Calculated properties

Within GGA-PBEsol, the band of the bend of OH bonded to Si (mixed with the Si-O stretch of OH bonded to Si; 2 modes per cell) at the reacting site after the step O-MoCl4* + H2O → O-MoCl3(OH)* + HCl (earlier: MoCl5 binds at O-H and loses Cl as HCl) on α-cristobalite SiO2(101) with 4.9 single silanols per nm² (1.6 nm² cell) (remark: not checked against measurements; the product may have lower forms) is found to have an infrared intensity (per cell, field normal to the surface) of 140 km/mol.